Computed values

| Compound | Symmetry | System | Theory | Result |
|---|---|---|---|---|
| RbLiScHfO$_{3}$N | #51 | - | r2SCAN+rVV10 | mean atomic volume 12.7 Å³/atom |
| Ba$_{2}$SrFe$_{2}$TiO$_{8}$ | #123 | (1 0 3) face | r2SCAN+U | γ$_{surf}$ 1.08 J m⁻² |
| barium lutetium oxide (Ba$_{3}$Lu$_{4}$O$_{9}$) | #146 | (11$\bar{2}$6) face | r2SCAN | γ$_{surf}$ 1.17 J m⁻² |
| aluminum tin oxide (Al$_{2}$SnO$_{4}$) | #40 | - | HSE06 | calculated lowest direct bandgap 4.73 eV; calculated energy gap including spin-orbit interaction 4.67 eV |
| potassium copper nickel sulfide (K$_{4}$Cu$_{3}$NiS$_{5}$) | #6 | (1 0 0) face | r2SCAN | γ$_{surf}$ 0.20 J m⁻² |
| hafnium molybdenum carbide (Hf$_{15}$MoC$_{16}$) | #229 | dilute Mo dopant | r2SCAN | dissolution energy of the dopant 0.09 eV; dissolution energy per dopant atom at saturation 0.48 eV; volume change per dopant atom -5.6 Å³; E$_{b}$ (solute–vacancy) 0.45 eV |
| ZnSc5Nb6O24 | P1 | - | r2SCAN | mass density 4.87 g/cm^3; E$_{compound}$ − E$_{competing}$ phases 40 meV per atom; cohesive energy per atom 6.70 eV/atom |
| La$_{12}$Nb$_{4}$O$_{27}$Se | #1 | - | r2SCAN | net magnetization 0.00 μB/atom |
| zirconium titanium oxide (Zr$_{5}$Ti$_{7}$O$_{24}$) | #7 | - | r2SCAN | ion-clamped dielectric constant (r²SCAN) 5.77 |
| zinc diphosphide | #92 | - | r2SCAN, without spin-orbit coupling | electron effective mass m* 0.95 m0 |
| intermetallic Ti$_{2}$FeNi | #225 | - | r2SCAN | mass density 6.54 g/cm^3; cohesive energy per atom 4.94 eV/atom; N(E$_{F}$) 1.129 per eV per atom |
| NdGeSbO$_{6}$ | #149 | - | r2SCAN | mass density 6.21 g/cm^3; E$_{compound}$ − E$_{competing}$ phases -24 meV per atom |